{"formula": "beta-Si3N4", "sg": "P63/m", "case": "neutral N vacancy (site 2 of 2), 28-atom cell, N-rich", "xc": "SevenNet-l3i5 (machine-learned potential)", "defect formation energy [eV]": 5.10}
{"formula": "tetragonal HfZrGe2O8", "sg": "I-4, No. 82", "case": "neutral copper in an interstitial position (Cu_i), 24-atom cell, from the pure elements", "xc": "MACE-MPA-0 (machine-learned potential)", "defect formation energy [eV]": 4.15}
{"formula": "monoclinic Si2GeSn", "sg": "Cm, No. 8", "case": "neutral silicon-on-tin antisite (Si_Sn) (site 2 of 3), 36-atom cell, from the pure elements", "xc": "DFT-LDA", "defect formation energy [eV]": -0.17}
{"formula": "LaPt2Si2", "sg": "I4/mmm", "case": "neutral Si interstitial, 25-atom cell, from the pure elements", "xc": "SevenNet-0 (machine-learned potential)", "defect formation energy [eV]": 2.65}
{"formula": "rhombohedral GeSiCSn", "sg": "R3m, No. 160", "case": "neutral missing silicon atom (v_Si), 28-atom cell, from the pure elements", "xc": "GGA-PBE", "defect formation energy [eV]": 2.28}
{"formula": "Ni2TlS2", "sg": "I4/mmm", "case": "neutral Tl-on-Ni antisite, 25-atom cell, from the pure elements", "xc": "PET-OMat-S (machine-learned potential)", "defect formation energy [eV]": 2.05}
{"formula": "Zn2PI", "case": "neutral missing zinc atom (v_Zn) (3-fold site) in a sheet, 36-atom cell, from the pure elements", "xc": "GGA-PBE", "remark": "doubtful", "defect formation energy [eV]": 2.58}
{"formula": "monoclinic InGa2Al2Sb5", "sg": "Cm, No. 8", "case": "neutral gallium-on-aluminum antisite (Ga_Al) (site 2 of 2), 30-atom cell, from the pure elements", "xc": "PET-OMAD-S (machine-learned potential)", "defect formation energy [eV]": 0.00}
{"formula": "TiWAlC", "sg": "P-3m1", "case": "neutral C interstitial, 32-atom cell, from the pure elements", "xc": "PW91", "remark": "doubtful: it includes the strain energy of another functional's geometry", "defect formation energy [eV]": 1.40}
{"formula": "Cd4Zn2S5Se", "sg": "P1", "case": "neutral S vacancy (site 3 of 5), 24-atom cell, from the pure elements", "xc": "PET-OMAD-S (machine-learned potential)", "defect formation energy [eV]": 2.41}
{"formula": "CoNiGe2", "sg": "Pmn21", "case": "neutral Co vacancy, 32-atom cell, from the pure elements", "xc": "PET-OMat-S (machine-learned potential)", "defect formation energy [eV]": 1.03}
{"formula": "gray As", "sg": "R-3m, No. 166", "case": "neutral boron in an interstitial position (B_i), 32-atom cell, from the pure elements", "xc": "MACE-MPA-0+D3(BJ) (machine-learned potential)", "remark": "doubtful: it relaxed to a cell whose proportions differ from the given one's by over 8%", "defect formation energy [eV]": 2.13}
{"formula": "trigonal Sr2CaF6", "sg": "P-3m1, No. 164", "case": "neutral missing strontium atom (v_Sr), 36-atom cell, from the pure elements", "xc": "GGA-PBE", "remark": "doubtful: it includes the strain energy of another functional's geometry", "defect formation energy [eV]": 13.59}
{"formula": "NbSe2", "case": "neutral missing selenium atom (v_Se) in a sheet, 36-atom cell, Se-rich", "xc": "PET-OMat-S (machine-learned potential)", "defect formation energy [eV]": 1.48}
{"formula": "orthorhombic MnP", "sg": "Pnma, No. 62", "case": "neutral phosphorus-on-manganese antisite (P_Mn), 32-atom cell, P-rich", "xc": "PET-OMat-S (machine-learned potential)", "defect formation energy [eV]": 1.75}
{"formula": "trigonal TaMo2CrN4", "sg": "P3m1, No. 156", "case": "neutral missing chromium atom (v_Cr), 32-atom cell, from the pure elements", "xc": "GGA-PBEsol", "remark": "doubtful: the cells may be in different spin or electronic states, so their differences needn't come from the stated change", "defect formation energy [eV]": 0.76}
{"formula": "L12-ordered CoNi3", "case": "neutral hydrogen in an interstitial position (H_i), 32-atom cell, Ni-rich", "xc": "MACE-MPA-0 (machine-learned potential)", "defect formation energy [eV]": 0.05}
{"formula": "trigonal Mg8S4Se3Te", "sg": "P3m1, No. 156", "case": "neutral tellurium self-interstitial (Te_i), 48-atom cell, from the pure elements", "xc": "GGA-PBE", "defect formation energy [eV]": 1.79}
{"formula": "trigonal Hf2SSe2Te", "sg": "P3m1, No. 156", "case": "neutral selenium-on-tellurium antisite (Se_Te), 24-atom cell, from the pure elements", "xc": "PET-MAD-S 1.6 (machine-learned potential)", "remark": "doubtful: it includes the strain energy of another functional's geometry", "defect formation energy [eV]": -0.99}
{"formula": "zinc-blende GaSb", "sg": "F-43m", "case": "neutral Sb vacancy, 32-atom cell, Sb-rich", "xc": "PW91", "remark": "doubtful: it includes the strain energy of another functional's geometry", "defect formation energy [eV]": 2.16}
{"formula": "rhombohedral Ge2SSe", "sg": "R3m, No. 160", "case": "neutral hydrogen in an interstitial position (H_i), 28-atom cell, from the pure elements", "xc": "GGA-PBEsol", "remark": "doubtful: it includes the strain energy of another functional's geometry", "defect formation energy [eV]": 1.34}
{"formula": "cubic TiNbCo4", "sg": "F-43m, No. 216", "case": "neutral niobium-on-cobalt antisite (Nb_Co), 24-atom cell, from the pure elements", "xc": "MACE-MPA-0 (machine-learned potential)", "defect formation energy [eV]": 0.91}
{"formula": "trigonal Pt2SSe2Te", "sg": "P3m1, No. 156", "case": "neutral sulfur-on-selenium antisite (S_Se) (site 2 of 2), 24-atom cell, from the pure elements", "xc": "optB88-vdW", "remark": "doubtful: it includes the strain energy of another functional's geometry", "defect formation energy [eV]": -0.34}
{"formula": "SnSiC2", "sg": "P63mc", "case": "neutral Si interstitial, 32-atom cell, from the pure elements", "xc": "DFT-LDA", "remark": "doubtful: it includes the strain energy of another functional's geometry", "defect formation energy [eV]": 5.81}
{"formula": "tetragonal MgCu", "sg": "P4mm, No. 99", "case": "neutral magnesium-on-copper antisite (Mg_Cu) (13-fold site), 24-atom cell, Cu-rich", "xc": "GGA-PBEsol", "defect formation energy [eV]": 0.30}
{"formula": "GaAlN2", "sg": "P3m1", "case": "neutral Ga vacancy (site 1 of 2), 32-atom cell, from the pure elements", "xc": "MACE-MPA-0 (machine-learned potential)", "defect formation energy [eV]": 6.68}
{"formula": "M'-YTaO4", "sg": "P2/c, No. 13", "case": "neutral missing yttrium atom (v_Y), 24-atom cell, from the pure elements", "xc": "GGA-PBE", "defect formation energy [eV]": 14.30}
{"formula": "rhombohedral BiFeO3", "sg": "R3c, No. 161", "case": "neutral missing bismuth atom (v_Bi), 40-atom cell, from the pure elements", "xc": "GGA-PBEsol", "defect formation energy [eV]": 2.55}
{"formula": "monoclinic Cd3SeTe2", "sg": "C2, No. 5", "case": "neutral selenium-on-tellurium antisite (Se_Te), 24-atom cell, from the pure elements", "xc": "GGA-PBE", "remark": "doubtful: it includes the strain energy of another functional's geometry", "defect formation energy [eV]": -0.51}
{"formula": "tetragonal RuRhAl", "sg": "I4mm, No. 107", "case": "neutral missing rhodium atom (v_Rh), 27-atom cell, from the pure elements", "xc": "GGA-PBE", "defect formation energy [eV]": 1.73}
{"formula": "monoclinic Cd5S3SeTe", "sg": "Cm, No. 8", "case": "neutral selenium-on-sulfur antisite (Se_S) (site 2 of 3), 30-atom cell, from the pure elements", "xc": "GGA-PBEsol", "defect formation energy [eV]": 0.12}
{"formula": "monoclinic Si5C4Ge", "sg": "Cm, No. 8", "case": "neutral missing carbon atom (v_C) (site 2 of 2), 30-atom cell, from the pure elements", "xc": "AM05", "remark": "doubtful: it includes the strain energy of another functional's geometry", "defect formation energy [eV]": 3.19}